C18H16Cl4N2O2 in P-1 | r²SCAN+rVV10 | formation energy: -0.2 eV per atom
monoclinic lead manganese chloride (PbMn5Cl12) in C2/m, no. 12 | r²SCAN+U+rVV10 | formation energy: -1.6 eV per atom
Rb3Nd2SmTe6 in C2/m | r²SCAN+rVV10 | formation energy: -1.7 eV per atom
LiPbTiF6 in Cc | r²SCAN+U | formation energy: -3.2 eV per atom
triclinic C10H15AuClOP in P-1, no. 2 | r²SCAN+rVV10 | formation energy: -0.2 eV per atom
tetragonal Sc5NS4 in I4/m, no. 87 | r2SCAN | formation energy: -2.1 eV per atom
tetragonal Zr-Co-Ni compound Zr6CoNi in I4/mmm, no. 139 | r2SCAN | formation energy: -0.1 eV per atom
tetragonal ytterbium platinum silicide (YbPt2Si2) in I4/mmm, no. 139 | r2SCAN | formation energy: -1.0 eV per atom